Computed values

We ran HSE06 on substitutional Ni on the Ti site in rutile titanium(IV) oxide (charge -1, spin 1/2, about C2h symmetry, nucleus: O with 2 Ti at 1.87 to 2.02 Å and 1 Ni at 1.91 Å, 1.91 Å from the atom with the most spin, mean of 4 alike) and found that its isotropic part of the ¹⁷O hyperfine tensor is -8.58 MHz, its anisotropic ¹⁷O hyperfine coupling constant b (A∥ = a + 2b) is 3.97 MHz, its ¹⁷O CQ is -5.38 MHz, its η_EFG is 0.50, its N↑ − N↓ in the atom's Voronoi cell is -0.033 electrons and its site-projected net spin of s character (PAW sphere) is 0.001 electrons.
When substitutional N on the O site complexed with substitutional Ti on the Hf site in monoclinic hafnium(IV) oxide (charge 0, spin 1/2, on the O site with 3 Hf at a mean 2.08 Å, about C1 symmetry, nucleus: O with 3 Hf at 2.04 to 2.14 Å, 2.8 Å from the atom with the most spin) is calculated with HSE06 (remark: this charge is never the stable one), the isotropic part of the ¹⁷O hyperfine tensor is -6.10 MHz, the anisotropic ¹⁷O hyperfine coupling constant b (A∥ = a + 2b) is -4.02 MHz, the ¹⁷O CQ is -0.66 MHz, the η_EFG is 0.79, the N↑ − N↓ in the atom's Voronoi cell is 0.023 electrons and the site-projected net spin of s character (PAW sphere) is 0.001 electrons.
When substitutional Ta on the Hf site complexed with interstitial H in hafnium zirconate in Pc, monoclinic (polar orthorhombic phase, Hf and Zr in alternate (001) planes, charge +1, spin 1/2, about C1 symmetry, nucleus: O with 1 Ta at 2.05 Å, 1 Zr at 2.15 Å, 1 Hf at 2.17 Å and 1 H at 2.18 Å, 2.05 Å from the atom with the most spin) is calculated with r2SCAN on HSE06 geometries (remark: this charge is never the stable one; in a test radical the isotropic part was over 25% off the all-electron value), the isotropic part of the ¹⁷O hyperfine tensor is -0.34 MHz and the anisotropic ¹⁷O hyperfine coupling constant b (A∥ = a + 2b) is -3.42 MHz.
We ran HSE06 on substitutional La on the Al site complexed with substitutional Y on the Al site in α-aluminum(III) oxide in R3̄c, rhombohedral (charge +2, spin 1, about C1 symmetry, nucleus: O with 4 Al at 1.86 to 1.99 Å, 2.55 Å from the atom with the most spin) and found that its isotropic part of the ¹⁷O hyperfine tensor is -2.50 MHz, its anisotropic ¹⁷O hyperfine coupling constant b (A∥ = a + 2b) is -3.15 MHz, its ¹⁷O CQ is 2.04 MHz, its η_EFG is 0.73, its N↑ − N↓ in the atom's Voronoi cell is 0.034 electrons and its site-projected net spin of s character (PAW sphere) is 0.001 electrons.
We ran r2SCAN on HSE06 geometries on substitutional Be on the Ga site complexed with substitutional Hf on the Ga site in beta-gallium sesquioxide (charge +1, spin 1/2, on the Ga site with 4 O at a mean 1.84 Å and the Ga site with 6 O at a mean 2.00 Å, about C1 symmetry, nucleus: O with 1 Be at 1.87 Å and 2 Ga at 2.11 Å, with the most spin) (remark: in a test radical the isotropic part was over 25% off the all-electron value) and found that its isotropic part of the ¹⁷O hyperfine tensor is -102 MHz and its anisotropic ¹⁷O hyperfine coupling constant b (A∥ = a + 2b) is -124 MHz.
We ran PBEsol on HSE06 geometries on substitutional Sr on the Zr site complexed with substitutional Ta on the Zr site in monoclinic zirconium(IV) oxide in P2₁/c, monoclinic (charge 0, spin 1/2, about C1 symmetry, nucleus: O with 1 O at 2.09 Å and 4 Zr at 2.22 to 2.47 Å, 2.09 Å from the atom with the most spin) (remark: this charge is never the stable one) and found that its isotropic part of the ¹⁷O hyperfine tensor is -58.5 MHz, its anisotropic ¹⁷O hyperfine coupling constant b (A∥ = a + 2b) is -63.6 MHz, its ¹⁷O CQ is -5.84 MHz and its N↑ − N↓ in the atom's Voronoi cell is 0.407 electrons.
When substitutional Ni on the Y site in cubic yttrium sesquioxide in Ia3̄, cubic (charge -1, spin 1, on the Y site with 6 O at a mean 2.28 Å, about S6 symmetry, nucleus: O with 3 Y at 2.22 to 2.29 Å and 1 Ni at 2.24 Å, 2.24 Å from the atom with the most spin, mean of 6 alike) is calculated with DD-PBE0 on HSE06 geometries, the isotropic part of the ¹⁷O hyperfine tensor is -13.1 MHz, the anisotropic ¹⁷O hyperfine coupling constant b (A∥ = a + 2b) is -3.60 MHz, the ¹⁷O CQ is -2.37 MHz and the N↑ − N↓ in the atom's Voronoi cell is 0.033 electrons.
We ran PBEsol on HSE06 geometries on Mg on Al's site next to O on N's site in wurtzite AlN in P63mc (charge +1, spin 1/2, about Cs symmetry, nucleus: O with 3 Al at 1.89 to 1.93 Å and 1 Mg at 2.02 Å, part of the defect, 3.36 Å from the atom with the most spin) and found that its isotropic part of the ¹⁷O hyperfine tensor is 0.63 MHz, its anisotropic ¹⁷O hyperfine coupling constant b (A∥ = a + 2b) is -0.49 MHz, its ¹⁷O CQ is 1.82 MHz and its N↑ − N↓ in the atom's Voronoi cell is 0.002 electrons.
We ran r2SCAN on HSE06 geometries on Re on Si's site in α-quartz SiO2 in P3221 (charge +1, spin 1, about C2 symmetry, nucleus: O with 1 Si at 1.66 Å and 1 Re at 1.82 Å, 1.82 Å from the atom with the most spin, mean of 2 alike) (remark: in a test radical the isotropic part was over 25% off the all-electron value) and found that its isotropic part of the ¹⁷O hyperfine tensor is -9.90 MHz and its anisotropic ¹⁷O hyperfine coupling constant b (A∥ = a + 2b) is 5.50 MHz.
We ran r2SCAN on HSE06 geometries on Na on Mg's site next to a vacancy of Mg in MgO in Fm-3m (charge -1, spin 1, about C2v symmetry, nucleus: O with 6 Mg at 2.09 to 2.16 Å, 2.78 Å from the atom with the most spin, mean of 2 alike) (remark: in a test radical the isotropic part was over 25% off the all-electron value) and found that its isotropic part of the ¹⁷O hyperfine tensor is -5.98 MHz and its anisotropic ¹⁷O hyperfine coupling constant b (A∥ = a + 2b) is -6.50 MHz.
We ran DD-PBE0 on HSE06 geometries on substitutional Al on the Si site complexed with substitutional P on the Si site in zircon-type hafnium(IV) silicate (charge -1, spin 1/2, about C1 symmetry, nucleus: O with 1 P at 1.60 Å and 2 Hf at 2.20 to 2.33 Å, 1.6 Å from the atom with the most spin) (remark: this charge is never the stable one) and found that its isotropic part of the ¹⁷O hyperfine tensor is -22.2 MHz, its anisotropic ¹⁷O hyperfine coupling constant b (A∥ = a + 2b) is -4.64 MHz, its ¹⁷O CQ is -6.00 MHz and its N↑ − N↓ in the atom's Voronoi cell is 0.029 electrons.
We ran DD-PBE0 on HSE06 geometries on substitutional Mo on the Zn site in wurtzite zinc monoxide (charge +3, spin 1/2, about Cs symmetry, nucleus: O with 1 Mo at 1.96 Å and 3 Zn at 2.09 to 2.13 Å, 1.96 Å from the atom with the most spin) and found that its isotropic part of the ¹⁷O hyperfine tensor is -1.96 MHz, its anisotropic ¹⁷O hyperfine coupling constant b (A∥ = a + 2b) is -10.2 MHz, its ¹⁷O CQ is 1.60 MHz and its N↑ − N↓ in the atom's Voronoi cell is 0.059 electrons.
When substitutional Re on the Sn site in cassiterite (tin(IV) oxide) (charge +2, spin 1/2, about D2h symmetry, nucleus: O with 1 Re at 1.94 Å and 2 Sn at 2.14 to 2.17 Å, 1.94 Å from the atom with the most spin, mean of 4 alike) is calculated with PBEsol on HSE06 geometries, the isotropic part of the ¹⁷O hyperfine tensor is -4.02 MHz, the anisotropic ¹⁷O hyperfine coupling constant b (A∥ = a + 2b) is -4.95 MHz, the ¹⁷O CQ is 3.29 MHz and the N↑ − N↓ in the atom's Voronoi cell is 0.040 electrons.
We ran DD-PBE0 on HSE06 geometries on substitutional Y on the La site complexed with an O interstitial in A-type lanthanum sesquioxide (charge -1, spin 1/2, about Cs symmetry, nucleus: O with 4 La at 2.28 to 2.44 Å and 1 O at 2.51 Å, 2.51 Å from the atom with the most spin) (remark: this charge is never the stable one) and found that its isotropic part of the ¹⁷O hyperfine tensor is -6.04 MHz, its anisotropic ¹⁷O hyperfine coupling constant b (A∥ = a + 2b) is -4.37 MHz, its ¹⁷O CQ is 1.08 MHz and its N↑ − N↓ in the atom's Voronoi cell is 0.023 electrons.